{"formula": "bare Ge(100) surface with buckled (asymmetric) dimers ordered p(2×2)", "case": "reaction ZrCp(NMe2)3 → Zr(C5H5)(NMe2)2* + NMe2* (dissociative adsorption), lateral cell area of 1.28 nm²", "xc": "r2SCAN+rVV10", "formed Zr-Ge bond length in the final state (FS) [Å]": 2.83, "formed N-Ge bond length in the final state (FS) [Å]": 1.88}